With r2SCAN+rVV10, we obtain for Hf0.5Zr0.5O2 (monoclinic, P21/c) with an Se anion-site fraction of 3.12% (stress-free, one quasi-random Hf16Zr16O62Se2 cell) a mean interatomic distance from Se to its bonded neighbors of 2.638 Å. With rev-vdW-DF2, we obtain for the band of the rock of CH3 bonded to Si (the highest in wavenumber of 3 such; 3 modes per cell) at the reacting site after the step O-H* + SiMe3(NMe2) → O-SiMe3* + HNMe2 on α-cristobalite SiO2(101) with 2.4 trimethylsilyl-capped oxygen atoms and 2.4 OH groups per nm² (1.6 nm² cell) (remark: such values missed their lab check in r2SCAN+rVV10; one of several forms of this termination; the product may have lower forms) an intensity-weighted band center in the harmonic approximation of 843 cm^-1. Calculations on the Si-O bond-breaking step for hydridosilsesquioxane (cluster model SiH2(OSiH3)-OSiH3) reacting with F⁻ in water (3 further explicit waters, etchant at 1 mol/L, associative path) with ωB97M-V/SMD//B3LYP-D4 (remark: this method missed its lab check; the change with temperature is unreliable; rough, as its top isn't a saddle) yield a Gibbs free energy barrier at 80 °C (largest rise from the reactants or any preceding minimum) of 79.2 kJ mol⁻¹ and a log10(k_Eyring/s⁻¹) per bond at 80 °C with 1 mol/L etchant of 1.2. With LAK on r2SCAN geometries, we obtain for a Zn atom (with a share of the trapped electrons; neighbours O at 2.02, 2.04 and 2.08 Å; nearest metal Ga at 2.56 Å; 1.73 Å from the defect) at an O vacancy (charge 0; the missing O was bonded to 1 Ga and 2 Zn; nearest metals Ga at 1.5 Å, Zn at 1.7 Å, Zn at 2.2 Å, Zn at 3.1 Å and Zn at 3.2 Å) in amorphous InGaZnO_x (In/Ga/Zn molar ratio 1/1/4) (remark: such values missed their lab check; a learned potential made the glass) a ⁶⁷Zn C_Q of 12.6 MHz and an electric-field-gradient (EFG) asymmetry η of 0.61. Calculations on a Sn-for-Ga substitution next to a N vacancy defect (SnGa–VN) in GaN (charge +1, spin 1/2, about C1 symmetry, nucleus: Ga with 4 N at 1.93 to 1.95 Å, 3.13 Å from the atom with the most spin) with HSE06 yield a CQ(⁶⁹Ga) of -4.73 MHz, an EFG asymmetry (Vxx − Vyy)/Vzz of 0.57, a spin density integrated over the atom's Voronoi cell of 0.007 electrons, an integrated s spin density inside the atomic PAW sphere of 0.003 electrons, a p-orbital spin population in the atom's PAW sphere of 0.003 electrons and a Nd↑ − Nd↓ in the atom's PAW sphere of 0.001 electrons. With PBEsol on r2SCAN geometries, we obtain for vacancy-assisted Au migration in AlMo3 (#223) (on Mo's site, paired with a vacancy of Mo) (remark: not checked against measurements; an upper bound; activation energies built on it missed their lab check) an activation energy for migration in the [010] direction of 3.65 eV, an upper-bound activation energy for migration in three dimensions of 4.13 eV and a highest transition-state energy among the impurity hops, referenced to the ground-state impurity–vacancy complex of 2.55 eV. With r²SCAN, we obtain for Sb on Ti's site in amorphous TiSi (mean over sites) (remark: not checked against measurements; a learned potential made the glass; some hops differ from the host atom's; only 2 sites gave a value; sites were chosen for an easy hop of the host's atom) a vacancy-hop activation energy relative to Ti self-diffusion (migration barrier difference minus binding energy) of -0.32 eV. With HSE06 on r2SCAN+rVV10 geometries, we obtain for HfS2 (P-3m1) with 5.56% of the S sites occupied by N (1.7×10²¹ cm⁻³) (bulk layered crystal, periodic array of neutral dopants, at the undoped r2SCAN+rVV10 lattice, no spin-orbit coupling) (remark: not checked against measurements) a rigid-band Fermi energy measured downward from the valence band edge of the dopant-free host at matched hole density of 0.273 eV and a density of states at EF with the host bands unperturbed and EF shifted to give the same hole concentration of 1e+22 per eV per cm³. With HSE06 on r2SCAN geometries, we obtain for an O atom (bonded to 1 In, 1 Ga and 1 Zn; 3.32 Å from the defect) at an O vacancy with one H 2.5 Å away (charge -1; as H on metal; the missing O was bonded to 2 In and 2 Zn; the metals nearest to the vacant site are In at 1.7 Å, Zn at 1.8 Å, In at 2.1 Å, Zn at 2.3 Å and Ga at 3.4 Å) in low-density amorphous structure of InGaZnO4 at 5.24 grams per cubic centimetre (remark: such values missed their lab check; a learned potential made the glass; it may ionize in a larger cell; metals trap two of the electrons, and in HSE06 such forms are almost never as stable as charge +1) a ¹⁷O QCC (C_Q) of -5.11 MHz. With harmonic transition-state theory on rev-vdW-DF2, we obtain for the dissociation of adsorbed CH3CH(CH3)OH to adsorbed CH3C(CH3)OH and H on Rh(111) with 1.9 preadsorbed acetylacetonate ligands per nm² (1.57 nm² cell, acac: acetylacetonate) (remark: this method missed its lab check on clean surfaces' barriers; the barrier may be too high, as the path starts above the reactants' lowest state; may be too fast, as any rise to the separated fragments isn't counted) a log10(k1/s⁻¹), forward step, T = 200 °C of 2.2, a log10(k1/s⁻¹), forward step, T = 300 °C of 4.1 and a log10(k1/s⁻¹), forward step, T = 400 °C of 5.4. With r2SCAN+rVV10, we obtain for monoclinic (P21/c) HfO2 with S on 6.25% of the anion sites (stress-free, Hf32O60S4 cell) an angle between the a and c axes of the monoclinic cell (β) of 98.6 deg and a unit-cell volume per cation site of 34.87 Å³. Calculations on a Tc-for-Al substitution (TcAl) in AlN (net spin 0 μB at charge 0 and 1 μB at charge -1, in a metastable form at charge -1) with DD-r2SCAN (remark: a lower electronic state was found; such values missed their lab check) yield a Franck–Condon energy EFC in final charge state 0, from the ground-state geometry of initial charge state -1 of 0.85 eV, a Huang–Rhys S of the final charge state 0 after a vertical transition at the geometry of charge state -1 of 10, an effective harmonic phonon energy of the q = 0 potential energy curve in the 0/-1 configuration coordinate diagram of 75 meV, a Franck–Condon energy EFC in final charge state -1, from the ground-state geometry of initial charge state 0 of 0.82 eV, a Huang–Rhys S of the final charge state -1 after a vertical transition at the geometry of charge state 0 of 11 and an effective harmonic phonon energy of the q = -1 potential energy curve in the 0/-1 configuration coordinate diagram of 69 meV. Calculations on a Bi-for-La substitution (BiLa) in A-type La2O3 (charge +1, spin 1/2, about C3v symmetry, nucleus: La with 7 O at 2.35 to 2.74 Å, 3.58 Å from the atom with the most spin, mean of 3 alike) with HSE06 (remark: this charge is never the stable one) yield a spin density integrated over the atom's Voronoi cell of -0.003 electrons and a Nd↑ − Nd↓ in the atom's PAW sphere of -0.001 electrons. With r2SCAN on HSE06 geometries, we obtain for a Be-for-B substitution next to a N vacancy defect (BeB–VN) in BN (#216) (charge +1, spin 1/2, about C3v symmetry, nucleus: B with 4 N at 1.55 to 1.57 Å, 2.57 Å from the atom with the most spin, mean of 3 alike, the higher in isotropic coupling's size of 2 such) a spin density integrated over the atom's Voronoi cell of 0.004 electrons. Calculations on a Ni-for-Si substitution (NiSi) in sinoite (Si2N2O) (charge -1, spin 3/2, about C1 symmetry, nucleus: Si with 1 O at 1.63 Å and 3 N at 1.69 to 1.73 Å, 3.05 Å from the atom with the most spin) with r2SCAN on HSE06 geometries yield a spin density integrated over the atom's Voronoi cell of 0.011 electrons. Calculations on randomly distributed substitutional Ni on Ti sites in TiSi2 (#70) (11.9 per 100 lattice sites, or 36% of the Ti sites) with r2SCAN on PBEsol geometries yield an approximate relative contribution of titanium to the PDOS at EF of 51 %, an approximate relative contribution of silicon to the PDOS at EF of 23 % and an approximate relative contribution of nickel to the PDOS at EF of 26 %. Calculations on an O atom (neighbours Ga at 1.81 Å (which has 4 O), Zn at 1.87 Å (3 O), In at 2.08 Å (5 O); 2.71 Å from the defect) at an O vacancy (charge 0; the missing O was bonded to 1 In, 1 Ga and 1 Zn; nearest metals Ga at 1.7 Å, In at 1.8 Å, Zn at 1.9 Å, Ga at 3.7 Å and In at 4.0 Å) in amorphous InGaZnO_x (In/Ga/Zn molar ratio 1/2/1) (1 eV broadening, energy scale calibrated to ZnO's measured peak) with r2SCAN with a full core hole (remark: not checked against measurements; a learned potential made the glass) yield a σ_peak (O K-edge absorption, 1st of 4 peaks) of 0.89 Mb, a cross section at the 2nd of 4 maxima in the O K-edge NEXAFS of 0.80 Mb, an O K-edge XANES intensity at the top of peak 3 of 4 (as a cross section) of 0.80 Mb and a maximum cross-section of the 4th of 4 peaks in the O K-edge absorption spectrum of 0.43 Mb. With PBEsol, we obtain for the band of the C-C stretch of CH3 bonded to C (mixed with the rock of CH3 bonded to C; one mode per cell) at the reacting site after the step Ge-H* + Hf(NEtMe)4 → Ge-NEtMe* + HfH(NEtMe)3 on Ge(100)-(2×1) with the dangling bond of each dimer atom saturated by H (1.3 nm² cell) (remark: not checked against measurements; the product may have lower forms) an out-of-plane IR intensity per cell of 0.0 km/mol. Calculations on the reaction MoO2F2* → MoO2F* + F* on Mo(110) precovered with 3.6 C2H5 per nm² (1.12 nm² cell) with RPBE//rev-vdW-DF2 yield a forward barrier Ea,fwd, referenced to the adsorbed reactant of 0.53 eV, an ETS relative to the gas-phase reactant of -1.52 eV and a ΔEa,app (covered − clean), with gas-phase reference states of 0.51 eV. Calculations on a bilayer of ZrSSe (S-Zr-Se from the bottom) in AbC AbC stacking (sites lettered from the bottom, anions in capitals) with r2SCAN+rVV10 (remark: not checked against measurements) yield a Δφ (electrostatic potential in vacuum, above minus below) of -114.5 mV and an electron transfer from the bottom layer to the top layer of -0.28 ×10¹² cm⁻². Calculations on the wet-etch step in which HF in water breaks the Ga-As bond of the GaAs cluster model Ga(OH)2(H2O)-AsH2 (4 further explicit waters, etchant at 1 mol/L, a path on which the metal first binds the new group) with r2SCAN-D4/SMD//B3LYP-D4 (remark: this method missed its lab check; in ωB97M-V/SMD it lies below a neighboring minimum, so is no barrier from that side; includes the metal's uptake of water; the metal may hold too few waters) yield a Gibbs free energy of TS3 (Ga-As bond cleavage) relative to the separated reactants at 25 °C of -5.2 kJ mol⁻¹. With HSE06 on r2SCAN geometries, we obtain for an O atom (bonded to 3 In and 1 Zn; 2.97 Å from the defect) at an O vacancy with one H 4.0 Å away (charge -1; as H on metal; the missing O was bonded to 2 In and 2 Zn; the metals nearest to the vacant site are Ga at 1.6 Å, In at 1.6 Å, Zn at 2.1 Å, Ga at 3.2 Å and Zn at 3.4 Å) in amorphous InGaZnO_x (In/Ga/Zn molar ratio 3/1/1) (remark: such values missed their lab check; a learned potential made the glass; it may ionize in a larger cell; metals trap two of the electrons, and in HSE06 such forms are almost never as stable as charge +1) a ¹⁷O QCC (C_Q) of 3.04 MHz. With r2SCAN with HSE06 band edges, we obtain for a vanadium-for-Al substitution in Al3GaP4 (#215) (an ordered alloy) (remark: this method missed its lab check on levels) a zero-phonon line for electron capture in charge state +1 of 1.94 eV, a Franck–Condon shift for electron capture at charge +1 of 0.17 eV, a mean energy of the phonons coupled to electron capture by a center of charge +1 of 44 meV, a Huang–Rhys factor (lower bound) for electron capture in the +1 charge state of 3.9, a classical electron capture barrier for charge state +1 of 4.49 eV and an emission bandwidth at room temperature for electron capture by a center of charge +1 of 0.25 eV. With rev-vdW-DF2, we obtain for an antiparallel bilayer of GaSe-type AlSe on PtSe2 sliding from AbC AccA to AbC BaaB stacking (sites lettered from the bottom, anions in capitals, strained to a common lattice) (remark: not checked against measurements) an a-axis lattice constant of 3.734 Å, an electrostatic potential step change (top − bottom, in vacuum) of -89.9 mV and a half the magnitude of the change in 2D out-of-plane polarization on switching of 0.398 pC/m. Calculations on an O atom (bonded to 1 In and 2 Ga at 1.87 to 2.11 Å) in amorphous InGaZnO_x (In/Ga/Zn molar ratio 3/2/1) (defect-free, quenched sample 5) with r2SCAN with semicore states (remark: such values missed their lab check; a learned potential made the glass) yield a ¹⁷O QCC (C_Q) of 5.68 MHz. With harmonic transition-state theory on r2SCAN+rVV10//rev-vdW-DF2, we obtain for the reaction NH* + O* → OH* + N* on Sc/Si-terminated ScSi(010) (axes c < a < b) (remark: the same calculation in rev-vdW-DF2 missed its lab check on barriers; a lower minimum lies just before the saddle) a 200 °C forward rate constant per site at unit coverages, log10(k/s⁻¹) of 12.3, a 300 °C forward rate constant per site at unit coverages, log10(k/s⁻¹) of 12.6 and a 400 °C forward rate constant per site at unit coverages, log10(k/s⁻¹) of 12.8. With r²SCAN, we obtain for wurtzite ZnO containing 8.33 at.% cadmium relative to total cations ((0001) film at +2% biaxial strain, one quasi-random Zn44Cd4O48 cell) (remark: the same calculation in r2SCAN+rVV10 missed its lab check) a high-frequency dielectric constant perpendicular to the c axis of 4.57 and a high-frequency relative permittivity ε∞ along c of 4.53. With PBEsol, we obtain for a CaTiO3-based perovskite alloy with 4 La on the Ca sublattice and 4 Sc on the Ti sublattice per 8 formula units (one quasi-random cell, stress-free, space group P1, pseudocubic axes a ≤ b ≤ c, single domain at 0 K and fixed strain) (remark: the same calculation in r2SCAN+rVV10 missed its lab check; the perovskite cell's tilts and polarity may come from its cation order; functionals disagree over twofold along one direction; the cell is polar, so this may be a frozen ferroelectric's response; r2SCAN+rVV10 overestimates undoped CaTiO3's permittivity) a ⟨εs⟩ of 56.9, a static κ along the a axis of 60.0, a b-axis static k value of 66.9 and a total (ionic + electronic) dielectric constant in the c direction of 43.7. Calculations on the SiH-elimination step cyclo[C(CH3)(SiH)CHCHCHCH]* → (MeCp)* + SiH* on an Si-terminated ZrSi2(021) slab (cell axes ordered c < a < b) with RPBE//rev-vdW-DF2 yield a forward barrier Ea,fwd, referenced to the adsorbed reactant of 0.24 eV. With HISS, we obtain for an O vacancy with added H and OH near the interface of SiO2 on Si0.75Ge0.25(001) strained to Si (0.3 Å into the Si0.75Ge0.25 from interface 1) (remark: one site in one model; a lower structure may be missing; not checked against measurements) a binding energy (positive if bound) relative to a free H atom and a free OH radical (charge 0 before and after) of 6.60 eV, a binding energy (positive if bound) relative to a free H atom and a free OH radical (Fermi level at the VBM of Si0.75Ge0.25) of 6.60 eV, a binding energy (positive if bound) relative to a free H atom and a free OH radical (Fermi level at mid-gap of Si0.75Ge0.25) of 6.60 eV and a binding energy (positive if bound) relative to a free H atom and a free OH radical (Fermi level at the CBM of Si0.75Ge0.25) of 6.60 eV. With r²SCAN, we obtain for CuZn (Pm-3m) (in shear on (110) along [1-11], other stresses relaxed) a lowest phonon frequency on a small supercell's q-grid at shear strain γ = 5.2% (zone-center acoustic modes omitted, negative for an unstable mode) of 0.16 THz. Calculations on the gas-phase proton-transfer reaction Al(C2H5)2(OH) + H2O → Al(C2H5)(OH)2 + C2H6 with transition-state theory with Eckart tunneling on r2SCAN-D4//ωB97X-D3(BJ) (remark: the same calculation in ωB97M-V missed its lab check on rates; overstated, as the saddle lies below the reactants) yield a common logarithm of the high-pressure limiting rate coefficient in cm³ molecule⁻¹ s⁻¹ at 100 °C of -10.2, a common logarithm of the high-pressure limiting rate coefficient in cm³ molecule⁻¹ s⁻¹ at 200 °C of -10.9, a common logarithm of the high-pressure limiting rate coefficient in cm³ molecule⁻¹ s⁻¹ at 300 °C of -11.3 and a common logarithm of the high-pressure limiting rate coefficient in cm³ molecule⁻¹ s⁻¹ at 400 °C of -11.6.